We ran rev-vdW-DF2 on one Ta atom filling a monovacancy 1.8 Å beneath the Ir(100) surface (remark: the real surface reconstructs, unlike this one) and found that its Ta z-coordinate relative to the top atoms of the clean slab (positive towards vacuum) is -1.75 Å, its displacement Δr of Ta from its nominal lattice site is 0.08 Å, its shortest Ta–Ir distance is 2.63 Å, its atoms-in-molecules (AIM) charge of tantalum is 1.59 e and its greatest distance moved by a host atom is 0.04 Å.